Simulation summary

- bare Ir(111), I atom (bonded to Ti, and to 2 Ir of the surface; one of 2 alike) of intact adsorbed TiI4, coverage 0.98 per nm²: PBEsol ΔSCF on r2SCAN+rVV10 geometries (remark: not checked against measurements; partly dissociated, with a bond stretched by over 18%; at best metastable, as a reacted form is lower) core-level I 3d5/2 binding-energy shift (relative to I bonded to Ti in gaseous titanium tetraiodide, after adding the adsorbate-free surface's work function) -0.79 eV